Calculated properties

At the r2SCAN level, Cu4Zn3Al2 (space group P-3m1, No. 164) shows a mean Bader charge (Cu) of -0.73 e, a mean Bader charge (Zn) of 0.02 e and a mean Bader charge (Al) of 1.42 e.
At the r2SCAN+U level, Na2Cu2PoO6 (space group C2/m, No. 12) shows a mean Bader charge (Na) of 0.88 e, a mean Bader charge (Cu) of 1.18 e, a mean Bader charge (Po) of 2.94 e and a mean Bader charge (O) of -1.18 e.
According to r2SCAN+U+rVV10, TlFeCl3 (space group C2/m) has a mean Bader charge (Tl) of 0.78 e, a mean Bader charge (Fe) of 1.31 e and a mean Bader charge (Cl) of -0.70 e.
According to r2SCAN, Al8SiO14 (space group Pmc2_1, No. 26) has a mean Bader charge (Al) of 2.58 e, a mean Bader charge (Si) of 3.32 e and a mean Bader charge (O) of -1.71 e.
At the r2SCAN level, Ti4GaSnN2 (space group P-6m2, No. 187) shows a mean Bader charge (Ti) of 1.44 e, a mean Bader charge (Ga) of -1.01 e, a mean Bader charge (Sn) of -0.92 e and a mean Bader charge (N) of -1.92 e.
According to r2SCAN, La2Ga7Al (space group P-4m2) has a mean Bader charge (La) of 1.45 e, a mean Bader charge (Ga) of -0.55 e and a mean Bader charge (Al) of 0.93 e.
According to r2SCAN, Y3MnNi8 (space group R3m, No. 160) has a mean Bader charge (Y) of 1.52 e, a mean Bader charge (Mn) of 0.47 e and a mean Bader charge (Ni) of -0.63 e.
At the r2SCAN level, HfPd6Sb (space group P4/mmm) shows a mean Bader charge (Hf) of 1.85 e, a mean Bader charge (Pd) of -0.40 e and a mean Bader charge (Sb) of 0.55 e.
According to r2SCAN, CoNi2Pt (space group P4/mmm, No. 123) has a mean Bader charge (Co) of 0.46 e, a mean Bader charge (Ni) of 0.16 e and a mean Bader charge (Pt) of -0.79 e.
At the r2SCAN level, Na6UO6 (space group R-3, No. 148) shows a mean Bader charge (Na) of 0.86 e, a mean Bader charge (U) of 2.88 e and a mean Bader charge (O) of -1.34 e.
According to r2SCAN, Ti5Mn4 (space group P-3m1, No. 164) has a mean Bader charge (Ti) of 0.92 e and a mean Bader charge (Mn) of -1.15 e.
At the r2SCAN level, Sr2Ti2SbAsOF2 (space group I4mm, No. 107) shows a mean Bader charge (Sr) of 1.60 e, a mean Bader charge (Ti) of 1.50 e, a mean Bader charge (Sb) of -1.46 e, a mean Bader charge (As) of -1.61 e, a mean Bader charge (O) of -1.40 e and a mean Bader charge (F) of -0.87 e.
At the r2SCAN level, YGeS (space group P4/nmm, No. 129) shows a mean Bader charge (Y) of 1.90 e, a mean Bader charge (Ge) of -0.53 e and a mean Bader charge (S) of -1.37 e.
According to r2SCAN+U, AuV2O6 (space group C2/c) has a mean Bader charge (Au) of 1.13 e, a mean Bader charge (V) of 2.29 e and a mean Bader charge (O) of -0.95 e.
At the r2SCAN level, SrSc(PO4)2 (space group C2/m) shows a mean Bader charge (Sr) of 1.72 e, a mean Bader charge (Sc) of 2.21 e, a mean Bader charge (P) of 3.89 e and a mean Bader charge (O) of -1.46 e.
According to r2SCAN, LaCoAs2 (space group P4/nmm, No. 129) has a mean Bader charge (La) of 1.54 e, a mean Bader charge (Co) of 0.06 e and a mean Bader charge (As) of -0.80 e.